When the oxygen vacancy (V_O) close to the interface of SnO(001) with amorphous Al2O3 (7.6 Å into the SnO from interface 1, total charge 0, reaction: the O vacancy + H2 → 2 H on its cations) is calculated with RPBE (remark: one path at one site in one model; not checked against measurements), the relative energy of the initial state (zero: separated neutral site and H2 gas molecule) is 1.39 eV, the apparent reaction barrier measured from the isolated neutral site and gaseous H2 is 1.61 eV and the final-state energy on the reaction path, measured from the unreacted neutral site and isolated H2 is 0.77 eV.

We ran HISS on a regular La-O bond near the interface of amorphous La2O3 on amorphous HfO2 (0.9 Å into the amorphous HfO2 from interface 1, total charge 0, reaction: La-O + H2 → La-H + H-O) (remark: one path at one site in one model; the H2 is bound to the site; not checked against measurements) and found that its relative energy of the initial state (zero: separated neutral site and H2 gas molecule) is 1.26 eV, its apparent reaction barrier measured from the isolated neutral site and gaseous H2 is 1.73 eV and its final-state energy on the reaction path, measured from the unreacted neutral site and isolated H2 is 1.31 eV.

We ran RPBE on a regular Si-O bond near the interface of monoclinic HfO2(001) on amorphous SiO2 (0.6 Å into the amorphous SiO2 from interface 2, total charge 0, reaction: Si-O + H2 → Si-H + H-O) (remark: one path at one site in one model; the bonds that change differ from those named; not checked against measurements) and found that its relative energy of the initial state (zero: separated neutral site and H2 gas molecule) is 0.10 eV, its apparent reaction barrier measured from the isolated neutral site and gaseous H2 is 3.05 eV and its final-state energy on the reaction path, measured from the unreacted neutral site and isolated H2 is 2.18 eV.

We ran RPBE on a near-interface Hf-O bond (regular, non-defective) in the HfO2/GaN(0001) stack (1.4 Å into the amorphous HfO2 from interface 1, the Ga face, (0001), of GaN against HfO2, total charge 0, reaction: among the atoms of Hf-O + H2, a step that breaks H-H and forms O-H, Hf-H and Hf-H) (remark: one path at one site in one model; not checked against measurements) and found that its relative energy of the initial state (zero: separated neutral site and H2 gas molecule) is 1.59 eV and its final-state energy on the reaction path, measured from the unreacted neutral site and isolated H2 is 1.54 eV.

We ran HISS on V_O defect in the interface region of a-ZrO2 on a-Al2O3 (0.6 Å into the amorphous ZrO2 from interface 1, total charge 0, reaction: the O vacancy + H2 → 2 H on its cations) (remark: one path at one site in one model; the H2 is bound to the site; an end point may not be fully relaxed; the start is hardly a minimum; not checked against measurements) and found that its relative energy of the initial state (zero: separated neutral site and H2 gas molecule) is 0.54 eV.

We ran HISS on O vacancy close to the Si(001)/HfO2 interface (6.5 Å into the amorphous HfO2 from interface 1, the upper (001) face of Si against HfO2, total charge 0, reaction: the O vacancy + H2 → 2 H on its cations) (remark: one path at one site in one model; the start was held apart, and is no minimum; the H2 is bound to the site; not checked against measurements) and found that its relative energy of the initial state (zero: separated neutral site and H2 gas molecule) is 0.77 eV.

When V_O near the SiO2/Si0.75Ge0.25(110) interface, Si0.75Ge0.25 strained to Si (0.1 Å into the Si0.75Ge0.25 from interface 1, total charge 0, reaction: Si-Si + H2 → Si-H + H-Si) is calculated with r2SCAN meta-GGA (remark: one path at one site in one model; not checked against measurements), the relative energy of the initial state (zero: separated neutral site and H2 gas molecule) is 0.04 eV, the apparent reaction barrier measured from the isolated neutral site and gaseous H2 is 2.24 eV and the final-state energy on the reaction path, measured from the unreacted neutral site and isolated H2 is -0.17 eV.

We ran HSE06 hybrid DFT on an O monovacancy near the interface of Al2O3-capped, In-terminated InAs(001) (0.4 Å into the amorphous Al2O3 from interface 1, the upper cation-terminated (001) face of InAs against Al2O3, total charge 0, reaction: the O vacancy + H2 → 2 H on its cations) (remark: one path at one site in one model; the H2 is bound to the site; an end point may not be fully relaxed; may include a change elsewhere in the stack; the reactants have a lower arrangement; not checked against measurements) and found that its relative energy of the initial state (zero: separated neutral site and H2 gas molecule) is 0.51 eV.

When an O vacancy adjacent to the Ge(001)/GeO2 interface in model 2 (1.5 Å into the Ge from interface 1, total charge 0, reaction: Ge-Ge + H2 → Ge-H + H-Ge) is calculated with r2SCAN meta-GGA (remark: one path at one site in one model; not checked against measurements), the relative energy of the initial state (zero: separated neutral site and H2 gas molecule) is 0.02 eV and the apparent reaction barrier measured from the isolated neutral site and gaseous H2 is 2.49 eV.

We ran RPBE on V_O defect in the interface region of a-La2O3 on a-SiO2 (1.2 Å into the amorphous SiO2 from interface 1, total charge 0, reaction: Si-Si + H2 → Si-H + H-Si) (remark: one path at one site in one model; may include a change elsewhere in the stack; not checked against measurements) and found that its relative energy of the initial state (zero: separated neutral site and H2 gas molecule) is 0.15 eV, its apparent reaction barrier measured from the isolated neutral site and gaseous H2 is 2.38 eV and its final-state energy on the reaction path, measured from the unreacted neutral site and isolated H2 is 0.18 eV.